Simulation summary

When rutile TiO2 with 1 Al for Ti and 1 interstitial H in 8 formula units (lowest arrangement found, (001) film at 0% biaxial strain, space group P1, the ideal rutile cell's axes a ≤ b) is calculated with DFT-LDA (remark: the same calculation in PBEsol on the r2SCAN+rVV10 structure missed its lab check), the high-frequency dielectric constant along a is 6.52, the optical dielectric constant along the b axis is 6.62 and the cc component of the high-frequency dielectric tensor ε∞ is 7.57.

We ran B3LYP-D4/C-PCM on the second transition state in the aqueous cleavage of the Si-O bond of Si(OSi(OH)3)F2-OSi(OH)3 (a cluster model of SiO2) by H3PO4 (3 further explicit waters, etchant at 1 mol/L, associative path; at this point: Si-O breaks and 2 H transfers) and found that its Si-O bond distance (bond to the leaving group) is 1.905 Å and its imaginary frequency (absolute value) is 610 1/cm.

We ran DFT-LDA on a MgO/BeO superlattice (rock salt, (111) orientation) (1 and 1 cation planes in turn, stress-free, space group R32, pseudocubic axes a ≤ b ≤ c) (remark: not checked against measurements; the rock-salt cell is probably only metastable; the structure is a saddle, not a minimum) and found that its cell length a is 3.929 Å, its unit-cell edge length b is 3.929 Å, its c lattice parameter is 3.929 Å, its unit-cell volume per formula unit (V/Z) is 15.16 Å³ and its maximum deviation of the cell angles from 90° is 0.5 degrees.

When Si (Fd-3m) with In on 3.12% of the Si sites (1.5×10²¹ cm⁻³) (periodic array of neutral dopants, at the undoped r2SCAN lattice, no spin-orbit coupling) is calculated with r2SCAN meta-GGA (remark: not checked against measurements), the doping-induced valence band edge shift (aligned at the host cores) is 0.305 eV, the unfolded spectral weight of the valence band maximum is 82 %, the In character of the VBM is 12 %, the ΔE_CBM (doped minus undoped, host cores aligned) is 0.106 eV, the spectral weight PKm(k) of the conduction band edge state is 96 % and the In character of the CBM is 3.9 %.

When a vacancy of Hf in monoclinic HfO2 in P21/c (net spin 1 μB at charge -1 and 0 μB at charge -2, in a metastable form at charge -2) is calculated with DD-r²SCAN (remark: one charge is never the lowest (negative U); one vibration describes it poorly; such barriers missed their lab check, and real ones can be far lower), the classical barrier for electron capture at charge state -1 (configuration-coordinate diagram) is 1.07 eV and the Marcus barrier for conduction-band electron capture by the -1 charge state is 0.41 eV.

We ran DFT-LDA on a bilayer of WSSe (Se-W-S from the bottom) on MoSSe (S-Mo-Se from the bottom) in AbA CbC stacking (sites lettered from the bottom, anions in capitals, strained to a common lattice) (remark: not checked against measurements) and found that its valence band maximum with respect to the top-surface vacuum level is -6.011 eV and its CB edge position vs. top vacuum level is -4.591 eV.

When Cl in place of one W atom in the top plane of the W(110) surface (Cl relaxes off the site) is calculated with r²SCAN+rVV10 on rescaled rev-vdW-DF2 geometries (remark: the same calculation in rev-vdW-DF2 missed its lab check on pure metals), the reaction energy for substituting Cl for W, consuming HCl(g) and yielding ½ H2(g) and W(s) is -0.58 eV and the segregation energy relative to the equivalent site 4.4 Å below the surface (negative if this site is favored) is -5.96 eV.

When Zn_i in Si (neutral) is calculated with HSE06 (partly with r²SCAN force constants) + T-matrix and Boltzmann transport (remark: the same calculation in r2SCAN missed its lab check; from a small supercell, whose images affect the defect strongly), the lattice thermal conductivity at room temperature for a defect concentration of 1 × 10¹⁷ cm⁻³ is 173 W/m-K, the lattice thermal conductivity κL (300 K, 1e18 defects/cm³) is 167 W/m-K, the lattice thermal conductivity at room temperature for a defect concentration of 1 × 10¹⁹ cm⁻³ is 140 W/m-K, the κph (T = 300 K, N_def = 1 × 10²⁰ cm⁻³) is 79.7 W/m-K and the lattice thermal conductivity at room temperature for a defect concentration of 1 × 10²¹ cm⁻³ is 30.3 W/m-K.

When a C atom (in C8H10O2Ru; bonded to 2 H, C and Ru; one of 2 alike) of the adsorbed product of the step Ru(dmbd)(CO)3 → Ru(dmbd)(CO)2* + CO* (dmbd = 2,3-dimethylbutadiene) on bare Rh(111) slab (coverage 1.01 per nm²) is calculated with r²SCAN ΔSCF on r²SCAN+rVV10 geometries (remark: not checked against measurements; the product may have lower forms), the initial-state part of the C 1s shift (relative to C bonded to 2 H, C and Ru in gaseous Ru(dmbd)(CO)3, after adding the adsorbate-free surface's work function) is 0.69 eV.

When the third transition state in the aqueous cleavage of the Si-Si bond of SiH2(OH)-SiF3 (a cluster model of silicon) by OH⁻ (3 further explicit waters, etchant at 1 mol/L, associative path; at this point: 2 Si-O bonds form and H transfer) is calculated with B3LYP-D4/C-PCM, the silicon–silicon separation along the bond to the leaving group is 4.164 Å, the imaginary frequency (absolute value) is 1167 1/cm, the forming Si–O bond distance is 1.870 Å and the ∠(incoming group···central atom–leaving group) is 41 degrees.

We ran HSE06 ΔSCF on r²SCAN+rVV10 geometries on a surface O atom (bonded to 2 Al, and to Al of the adsorbate; accepting an H bond from O; level with the adsorbate-free surface's top heavy atom; one of 2 alike) beside the adsorbed product of the step O-H* + O-AlEt2* → (O)2AlEt* + C2H6 (earlier: AlEt3 monomer binds at O-H and loses Et as C2H6) on hydroxyl-terminated α-Al2O3(0001) at a bridging OH coverage of 15.3 nm⁻² (coverage 0.73 per nm²) (remark: its lab check passed, but had no case like this; the product may have lower forms) and found that its BE(O 1s) relative to E_vac of the surface prior to adsorption (single-line experimental calibration) is 533.82 eV and its O 1s binding energy shift relative to the substrate peak is -0.33 eV.

We ran r²SCAN + transition-state theory on interstitial H in a non-crystalline In-Ga-Zn mixed oxide (In:Ga:Zn = 5:1:3 by moles of metal) (168-atom sample no. 5) (remark: a learned potential made the glass; the activation energy is too high, to judge by measurements) and found that its Arrhenius Ea of defect diffusivity D, charge +1, 100–400 °C is 1.65 eV and its base-10 logarithm of the diffusivity prefactor D0 in cm²/s in the +1 charge state, 100–400 °C is 0.1.